First-principles data

[r2SCAN+rVV10] AgInO₂ (011̄2) grown on SnO₂ (110), lattice match 2: work of separation = 1.01 J m-2, shortest nearest-neighbour distance across the interface = 2.13 Å, dipole potential step across the interface = -0.968 eV
[r2SCAN+rVV10] Pm-3m SrTl(110) on Immm V3B4(001): work of separation = 2.12 J m-2, shortest nearest-neighbour distance across the interface = 2.82 Å, contact potential difference Φ(film) − Φ(substrate) = -0.845 eV
[r2SCAN+rVV10] BiPO₄ (0001) grown on trigonal La₂O₃ (0001): work of separation = 1.43 J m-2, shortest nearest-neighbour distance across the interface = 2.11 Å, dipole potential step across the interface = 1.38 eV
[r2SCAN+rVV10] Pm-3m Sr3BiN(100) on Pmc21 InGaN2(010) [wurtzite (10-10)]: work of separation = 1.75 J m-2, shortest nearest-neighbour distance across the interface = 2.24 Å, dipole potential step across the interface = -2.23 eV
[r2SCAN+rVV10] CdP₂ (010) grown on InSb (110): work of separation = 0.432 J m-2, shortest nearest-neighbour distance across the interface = 2.65 Å, dipole potential step across the interface = -0.283 eV
[r2SCAN+rVV10] TiO₂ (100) [P4₂/mnm] grown on cubic LaAlO₃ (110): work of separation = 2.39 J m-2, shortest nearest-neighbour distance across the interface = 1.84 Å, dipole potential step across the interface = 0.782 eV
[r2SCAN+rVV10] VH₂ (111) grown on Mg (0001): work of separation = 1.45 J m-2, shortest nearest-neighbour distance across the interface = 1.95 Å, contact potential difference Φ(film) − Φ(substrate) = 0.613 eV
[r2SCAN+rVV10] MgTe (112̄0) grown on cubic BN (110): work of separation = 0.247 J m-2, shortest nearest-neighbour distance across the interface = 2.28 Å, dipole potential step across the interface = 0.178 eV